{"formula": "hexagonal Ta4InSnC2", "sg": "P-6m2", "xc": "r²SCAN", "optical reflectivity R at 450 nm [%]": 43, "optical reflectivity R at 550 nm [%]": 46, "optical reflectivity R at 633 nm [%]": 50, "optical reflectivity R at 650 nm [%]": 53}